Simulation summary

gaseous SiCl(NH2)2, name: diamidochlorosilicon by binary-encounter-Bethe (BEB) theory on Hartree-Fock orbitals with an ωB97M-V threshold (remark: not checked against measurements) → electron-impact ionization rate coefficient (Maxwellian electrons, kT = 2 eV) 4.6e-16 m³/s, electron-impact ionization rate coefficient (Maxwellian electrons, kT = 3 eV) 2.9e-15 m³/s, electron-impact ionization rate coefficient (Maxwellian electrons, kT = 5 eV) 1.7e-14 m³/s, electron-impact ionization rate coefficient (Maxwellian electrons, kT = 10 eV) 8.1e-14 m³/s
gaseous InCl(OtBu), name: (tert-butoxo)chloroindium by binary-encounter-Bethe (BEB) theory on Hartree-Fock orbitals with an ωB97M-V threshold (remark: not checked against measurements) → electron-impact ionization rate coefficient (Maxwellian electrons, kT = 2 eV) 3.9e-16 m³/s, electron-impact ionization rate coefficient (Maxwellian electrons, kT = 3 eV) 3.2e-15 m³/s, electron-impact ionization rate coefficient (Maxwellian electrons, kT = 5 eV) 2.2e-14 m³/s, electron-impact ionization rate coefficient (Maxwellian electrons, kT = 10 eV) 1.2e-13 m³/s
gaseous RuCp(SiH3)(CO)2, name: dicarbonyl(cyclopentadienyl)(silyl)ruthenium by binary-encounter-Bethe (BEB) theory on Hartree-Fock orbitals with an ωB97M-V threshold (remark: not checked against measurements; Hartree-Fock's electronic state may differ from DFT's) → electron-impact ionization rate coefficient (Maxwellian electrons, kT = 2 eV) 6.7e-16 m³/s, electron-impact ionization rate coefficient (Maxwellian electrons, kT = 3 eV) 4.8e-15 m³/s, electron-impact ionization rate coefficient (Maxwellian electrons, kT = 5 eV) 3e-14 m³/s, electron-impact ionization rate coefficient (Maxwellian electrons, kT = 10 eV) 1.6e-13 m³/s
gaseous NbO(NH2), name: amidooxoniobium by binary-encounter-Bethe (BEB) theory on Hartree-Fock orbitals with an ωB97M-V threshold (remark: not checked against measurements; Hartree-Fock's electronic state may differ from DFT's) → electron-impact ionization rate coefficient (Maxwellian electrons, kT = 2 eV) 6.8e-16 m³/s, electron-impact ionization rate coefficient (Maxwellian electrons, kT = 3 eV) 3.5e-15 m³/s, electron-impact ionization rate coefficient (Maxwellian electrons, kT = 5 eV) 1.7e-14 m³/s, electron-impact ionization rate coefficient (Maxwellian electrons, kT = 10 eV) 7e-14 m³/s
gaseous NbO2Br, name: bromodioxoniobium by binary-encounter-Bethe (BEB) theory on Hartree-Fock orbitals with an ωB97M-V threshold (remark: not checked against measurements; Hartree-Fock's electronic state may differ from DFT's) → electron-impact ionization rate coefficient (Maxwellian electrons, kT = 2 eV) 1.6e-16 m³/s, electron-impact ionization rate coefficient (Maxwellian electrons, kT = 3 eV) 1.6e-15 m³/s, electron-impact ionization rate coefficient (Maxwellian electrons, kT = 5 eV) 1.2e-14 m³/s, electron-impact ionization rate coefficient (Maxwellian electrons, kT = 10 eV) 6.7e-14 m³/s
gaseous SiCl2(SMe2), name: dichloro(dimethyl sulfide)silicon by binary-encounter-Bethe (BEB) theory on Hartree-Fock orbitals with an ωB97M-V threshold (remark: not checked against measurements) → electron-impact ionization rate coefficient (Maxwellian electrons, kT = 2 eV) 7.1e-16 m³/s, electron-impact ionization rate coefficient (Maxwellian electrons, kT = 3 eV) 4.8e-15 m³/s, electron-impact ionization rate coefficient (Maxwellian electrons, kT = 5 eV) 2.8e-14 m³/s, electron-impact ionization rate coefficient (Maxwellian electrons, kT = 10 eV) 1.4e-13 m³/s
gaseous ReO, name: rhenium monoxide by binary-encounter-Bethe (BEB) theory on Hartree-Fock orbitals with an ωB97M-V threshold (remark: not checked against measurements; Hartree-Fock's electronic state may differ from DFT's; a ground state's spin is unsure; lacks the spin-orbit correction) → electron-impact ionization rate coefficient (Maxwellian electrons, kT = 2 eV) 3.7e-16 m³/s, electron-impact ionization rate coefficient (Maxwellian electrons, kT = 3 eV) 2.3e-15 m³/s, electron-impact ionization rate coefficient (Maxwellian electrons, kT = 5 eV) 1.2e-14 m³/s, electron-impact ionization rate coefficient (Maxwellian electrons, kT = 10 eV) 5.2e-14 m³/s
gaseous Ta(NtBu)(OH), name: (tert-butylimido)(hydroxo)tantalum by binary-encounter-Bethe (BEB) theory on Hartree-Fock orbitals with an ωB97M-V threshold (remark: not checked against measurements; Hartree-Fock's electronic state may differ from DFT's; spin-contaminated) → electron-impact ionization rate coefficient (Maxwellian electrons, kT = 2 eV) 1.5e-15 m³/s, electron-impact ionization rate coefficient (Maxwellian electrons, kT = 3 eV) 7.5e-15 m³/s, electron-impact ionization rate coefficient (Maxwellian electrons, kT = 5 eV) 3.5e-14 m³/s, electron-impact ionization rate coefficient (Maxwellian electrons, kT = 10 eV) 1.5e-13 m³/s
gaseous Al(C5Me5)Me2, name: dimethyl(pentamethylcyclopentadienyl)aluminium by binary-encounter-Bethe (BEB) theory on Hartree-Fock orbitals with an ωB97M-V threshold (remark: not checked against measurements) → electron-impact ionization rate coefficient (Maxwellian electrons, kT = 2 eV) 1.3e-15 m³/s, electron-impact ionization rate coefficient (Maxwellian electrons, kT = 3 eV) 8.1e-15 m³/s, electron-impact ionization rate coefficient (Maxwellian electrons, kT = 5 eV) 4.6e-14 m³/s, electron-impact ionization rate coefficient (Maxwellian electrons, kT = 10 eV) 2.3e-13 m³/s
gaseous SiO2, name: silicon dioxide by binary-encounter-Bethe (BEB) theory on Hartree-Fock orbitals with an ωB97M-V threshold (remark: not checked against measurements) → electron-impact ionization rate coefficient (Maxwellian electrons, kT = 2 eV) 3.9e-17 m³/s, electron-impact ionization rate coefficient (Maxwellian electrons, kT = 3 eV) 5e-16 m³/s, electron-impact ionization rate coefficient (Maxwellian electrons, kT = 5 eV) 4.5e-15 m³/s, electron-impact ionization rate coefficient (Maxwellian electrons, kT = 10 eV) 2.9e-14 m³/s
gaseous Zr(NMe2)4, name: tetrakis(dimethylamido)zirconium (TDMAZ) by binary-encounter-Bethe (BEB) theory on Hartree-Fock orbitals with an ωB97M-V threshold (remark: not checked against measurements; Hartree-Fock's electronic state may differ from DFT's) → electron-impact ionization rate coefficient (Maxwellian electrons, kT = 2 eV) 1.6e-15 m³/s, electron-impact ionization rate coefficient (Maxwellian electrons, kT = 3 eV) 9.4e-15 m³/s, electron-impact ionization rate coefficient (Maxwellian electrons, kT = 5 eV) 5.1e-14 m³/s, electron-impact ionization rate coefficient (Maxwellian electrons, kT = 10 eV) 2.5e-13 m³/s
gaseous NbCl3, name: niobium trichloride by binary-encounter-Bethe (BEB) theory on Hartree-Fock orbitals with an ωB97M-V threshold (remark: not checked against measurements; Hartree-Fock's electronic state may differ from DFT's) → electron-impact ionization rate coefficient (Maxwellian electrons, kT = 2 eV) 2.9e-16 m³/s, electron-impact ionization rate coefficient (Maxwellian electrons, kT = 3 eV) 2.5e-15 m³/s, electron-impact ionization rate coefficient (Maxwellian electrons, kT = 5 eV) 1.7e-14 m³/s, electron-impact ionization rate coefficient (Maxwellian electrons, kT = 10 eV) 9.2e-14 m³/s